formula  symmetry  system  functional  remark  result
Cs3AlO3  P21/c, monoclinic  P(O) defect (site 2 of 3), 1 in 12  MACE-MPA-0 (machine-learned potential)  -  substitution energy E_sub 4.90 eV
RuCoSi2(100) surface  P21, monoclinic  13.8 Å film  DFT-PBE  -  vacuum work function 4.42 eV
Ti2Pt2AlP  R3m, rhombohedral  Co(Pt) defect (next to 1 Al, 3 P and 4 Ti), 1 in 8  PET-OMat-S (machine-learned potential)  -  substitution energy E_sub 0.39 eV
ordered InSe0.5S0.5  -  nanosheet  WC  doubtful  electron affinity χ 4.57 eV
Co2Ni(0001) surface  P-3m1, trigonal  12.0 Å film  DFT (LDA)  -  density of states N(E) averaged over approximately EF ± 0.2 eV 1.187 states/eV per atom; spin polarization ratio near the Fermi energy -73.23 %; maximum local spin moment 1.779 Bohr magnetons
wurtzite boron monophosphide  -  neutral H(i) defect, 72-atom cell  DFT (LDA)  -  largest displacement magnitude among host-lattice atoms 0.153 Å
ordered Cd0.8Zn0.2Te(11-20) surface  R3m, rhombohedral  6.8 Å film  PET-OMAD-S (machine-learned potential)  -  γ_surf 0.27 J m⁻²
MoSi2-type Ti2Zn(001) surface  -  10.7 Å film  DFT-PBE  -  density of states N(E) averaged over approximately EF ± 0.2 eV 1.362 states/eV per atom
ordered Cd0.5Hg0.5S(11-20) surface  P3m1, trigonal  4.2 Å film  HSE06@PBE  -  theoretical direct band gap 2.782 eV
Ba2ZrSnO6  Fm-3m, cubic  -  DFT-PBE  -  enthalpy of formation -2.75 eV/atom
HfZr2TiO8  Cmmm, orthorhombic  N(O) defect (next to 1 Hf and 2 Zr), 1 in 16  vdW-DF-C09  -  net μ_spin per cell 1 Bohr magnetons; maximum local spin moment 0.611 Bohr magnetons
LuOBiS2  P4/nmm, tetragonal  -  PBE+D3(BJ)  -  theoretical VBM–CBM gap 0.85 eV